Compound & Case & Method & Remark & Energy of the final state relative to the neutral passivated site alone and NH3 in the gas [eV] \\
\hline
Si dangling bond backed by two O and one Si near the SiO$_{2}$/Si(110) interface & 1.4 Å into the amorphous SiO2 from interface 1, total charge 0, reaction: Si-H + NH3 → Si-NH2 + H2 & HISS & one path at one site in one model; an end point may not be fully relaxed; not checked against measurements & -0.20 \\